Computed values

Q: What does PBEsol on r2SCAN+rVV10 geometries give for perovskite SrTiO3 with 5 Ti replaced by Sn in a supercell of 8 formula units (single quasirandom supercell with P1 symmetry at zero stress, pseudocubic axes a, b, c from shortest to longest) (remark: not checked against measurements; its symmetry isn't settled)?
A: The average tin Born charge along a is 4.42 e, the average Born dynamical charge of Sn along b is 4.42 e, the mean cc component of the Born effective charge tensor of Sn is 4.77 e, the average oxygen Born charge along a is -2.54 e, the average Born dynamical charge of O along b is -2.55 e and the mean cc component of the Born effective charge tensor of O is -2.58 e.

Task: estimate the PBEsol on r2SCAN+rVV10 geometries result for a rutile TiO2/SnO2 (001) superlattice (1 and 3 cation planes in turn, stress-free, space group Cmmm, the ideal rutile cell's axes a ≤ b) (remark: not checked against measurements).
Answer: average tin Born charge along a 4.34 e, average Born dynamical charge of Sn along b 4.34 e, mean cc component of the Born effective charge tensor of Sn 4.81 e, average titanium Born charge along a 5.63 e, average Born dynamical charge of Ti along b 5.63 e and mean cc component of the Born effective charge tensor of Ti 6.49 e